Task: estimate the r2SCAN meta-GGA result for Li4Be2As2S (P-3m1) (carriers: holes, per-atom: 0.1).
Answer: superconducting temperature with 0.1 holes per atom in r2SCAN 12.7 K, superconducting temperature by anisotropic theory with 0.1 holes per atom in r2SCAN 12.8 K, electron-phonon coupling λ with 0.1 holes per atom in r2SCAN 1.03 and logarithmic mean energy of the phonons that couple with 0.1 holes per atom in r2SCAN 15.1 meV

Q: What does HSE06 hybrid DFT give for Mg2CdZnSe4 (I-42m)?
A: The computed band gap is 2.72 eV.

Task: estimate the r2SCAN+rVV10 result for BaSb2F12 (P-1).
Answer: shear modulus 17 GPa and Young's modulus 43 GPa

Q: What does r2SCAN+rVV10 give for trigonal sodium lithium chloride Na2LiCl2 (P-3m1)?
A: The volume is 23.0 Å³/atom.